Simulation summary

AuTa2F12 [P-1]
functional: r2SCAN+rVV10 and HSE06
high-frequency dielectric constant: 2.36
ionic contribution to the dielectric constant: 3.22
optical refractive index: 1.54
birefringence: 0.074
optical reflectivity at photon energies below Eg: 0.045
electronic polarizability volume: 15.8 Å³ per formula unit

Tm6UO12 [R-3]
functional: HSE
high-frequency dielectric constant: 3.89
optical refractive index: 1.97
birefringence: 0.053
optical reflectivity at photon energies below Eg: 0.107
electronic polarizability volume: 29.8 Å³ per formula unit

SrCu(SeO3)2 [C2/c]
functional: r2SCAN and HSE06
high-frequency dielectric constant: 3.20
ionic contribution to the dielectric constant: 3.76
optical refractive index: 1.79
birefringence: 0.216
optical reflectivity at photon energies below Eg: 0.080
electronic polarizability volume: 15.5 Å³ per formula unit

ZnTeO4 [Pbcn]
functional: HSE
high-frequency dielectric constant: 4.05
optical refractive index: 2.01
birefringence: 0.036
optical reflectivity at photon energies below Eg: 0.113
electronic polarizability volume: 8.10 Å³ per formula unit